1. Ru(0001) with 1 ML of H in fcc sites, surface Ru atom (bonded to 4 H and 9 Ru, and to Si of the adsorbate; 0.3 Å above the adsorbate-free surface's top heavy atom; one of 2 alike) beside intact adsorbed SiH2(NEt2)2, areal coverage of 0.63 per square nanometer: RPBE ΔSCF on r2SCAN+rVV10 geometries (remark: its lab check passed, but had no case like this; at best metastable, as a reacted form is lower) core-level Ru 3d5/2 binding energy (from the Fermi level, calibrated to one measured line) 279.97 eV, core-level Ru 3d5/2 binding-energy shift (relative to the substrate's own line) -0.03 eV